With WC, we obtain for Tl2HgSiSe4(100) surface [I-42m, No. 121] (film thickness 11.9 Å) an electron affinity of 4.45 eV.
With TASK, we obtain for Cd2ZnSeTe2(100) surface [I-4m2, No. 119] (film thickness 8.8 Å) an electron affinity of 3.08 eV.
Calculations on the (100) surface of Ca2ZrO4 [Pbam] (8.5 Å film) with PBEsol yield an electron affinity of 3.15 eV.
With TASK, we obtain for a (11-20) film of ZnAlPS (about 13 Å thick (on the ordered crystal's own axes), with As for the outermost P) an electron affinity of 3.47 eV.
Calculations on the (11-20) surface of Ca3N2 [P-3m1] (11.5 Å film) with HSE06 yield an electron affinity of 1.78 eV.
With HSE06, we obtain for the (100) surface of CsRbBi2S4 [C2] (19.6 Å film) an electron affinity of 2.70 eV.
Calculations on a sheet of ZrS2Br2 [C2/m] (2 layers) with HISS yield an electron affinity of 4.27 eV.
With r²SCAN+SOC, we obtain for RaCd2P2(11-20) surface [P-3m1, No. 164] (film thickness 6.6 Å) an electron affinity of 3.12 eV.
Calculations on the (010) surface of Mg2ZnTe3 [Cc] (13.4 Å film) with LDA yield an electron affinity of 3.89 eV.
Calculations on CaAg2GeF8(010) surface [Cmmm, No. 65] (film thickness 3.8 Å) with LDA yield an electron affinity of 4.42 eV.
With LDA, we obtain for the (110) surface of Ag2HgGeSe2Te2 [Fmm2] (12.3 Å film) (remark: doubtful: the cells may differ in a second way, such as a distortion that only some of them made, so their differences needn't come from the stated change) an electron affinity of 5.02 eV.
Calculations on ordered Ga0.6Al0.4P0.8Sb0.2(11-20) surface [R3m, No. 160] (film thickness 5.9 Å) with r²SCAN+SOC yield an electron affinity of 4.90 eV.
Calculations on Ca3InN3(001) surface [Cmcm, No. 63] (film thickness 12.5 Å) with HSE06 yield an electron affinity of 2.87 eV.
With LDA, we obtain for LaTeO4F(110) surface [C2/m, No. 12] (film thickness 11.8 Å) an electron affinity of 5.79 eV.
Calculations on InGa2AsSb2(100) surface [Imm2, No. 44] (film thickness 8.6 Å) with PBEsol yield an electron affinity of 3.97 eV.
Calculations on a sheet of Ge2Si10H3 with sX-LDA yield an electron affinity of 3.86 eV.
With HSE06, we obtain for WV2O6(100) surface [P42/mnm, No. 136] (film thickness 4.6 Å) an electron affinity of 4.44 eV.
With HISS+SOC, we obtain for zinc-blende BePo(110) surface (film thickness 8.2 Å) an electron affinity of 3.02 eV.
With SCAN, we obtain for a sheet of Si2Se an electron affinity of 4.67 eV.
Calculations on a sheet of Sb2Se3 with LDA yield an electron affinity of 4.69 eV.
With HISS+SOC, we obtain for CsKSiH6(110) surface [F-43m, No. 216] (film thickness 5.7 Å) an electron affinity of 1.48 eV.
With rVV10, we obtain for a sheet of ordered Hf0.25Zr0.75S2 [R-3m, No. 166] (2-layer stack) an electron affinity of 5.44 eV.
With LDA+U, we obtain for a sheet of PbMnBr4 [P2/m, No. 10] (3-layer stack) an electron affinity of 4.06 eV.
Calculations on Ba2MgF6(10-10) surface [P-3m1, No. 164] (film thickness 19.9 Å) with HSE06 yield an electron affinity of 0.53 eV.
Calculations on a sheet of Bi2OS2 with r2SCAN yield an electron affinity of 3.21 eV.
With r²SCAN+SOC, we obtain for a sheet of WMo4Se10 [Cm] (2 layers) (remark: doubtful) an electron affinity of 3.99 eV.
With PBEsol, we obtain for the (100) surface of Na2SrCoO4 [I-4] (5.7 Å film) an electron affinity of 4.15 eV.
With LDA, we obtain for a sheet of In8Te2Se3S3 [Cm] (2 layers) (remark: doubtful) an electron affinity of 4.72 eV.
Calculations on the (110) surface of Ba2CaWO6 [Fm-3m] (5.9 Å film) with HSE06 yield an electron affinity of 1.98 eV.
With HSE06, we obtain for ordered Mg0.25Zn0.75O(100) surface [I4/mmm, No. 139] (film thickness 10.6 Å) an electron affinity of 2.88 eV.
With PBEsol, we obtain for the (010) surface of Cs2SrSn2Se4 [C2/m] (4.2 Å film) (remark: doubtful: the cells may differ in a second way, such as a distortion that only some of them made, so their differences needn't come from the stated change) an electron affinity of 3.05 eV.
Calculations on Pb3SSe2(010) surface [C2/c, No. 15] (film thickness 12.8 Å) with HSE06 yield an electron affinity of 3.34 eV.